DFT results

4H-SiC (P63mc), defect pair of magnesium on the silicon site and magnesium on the silicon site, 4H polytype, charge -1, spin 3/2, on the hexagonal site of Si and the quasi-cubic site of Si, about C1 symmetry, nucleus: C with 2 Si at 1.80 Å and 2 Mg at 2.07 to 2.09 Å, with the most spin by HSE06 hybrid DFT → smallest-magnitude principal value of the ¹³C hyperfine tensor 0.09 MHz, ¹³C hyperfine principal value A_2 (intermediate in magnitude) -3.63 MHz, largest-magnitude principal value of the ¹³C hyperfine tensor 51.6 MHz, core polarisation term of the ¹³C isotropic HFCC -23.1 MHz